DFT results

With HSE, we obtain for a near-interface V_N–F defect in the Al₂SiO₅/GaN(0001) stack (depth 0.8 Å in the GaN, N-polar (0001̄) face against Al₂SiO₅, interface 2) (remark: one site in one model; includes a wider rearrangement of the stack; its depth differs with its charge; this method missed its lab check) a +2/0 trap level above the GaN valence band edge of 2.40 eV.